DFT results

GeSiC2 (space group P3m1, no. 156), P3m1 chemical order, 38% hetero-pairs; PET-MAD-S 1.6 (machine-learned potential); ΔHf 0.02 eV atom⁻¹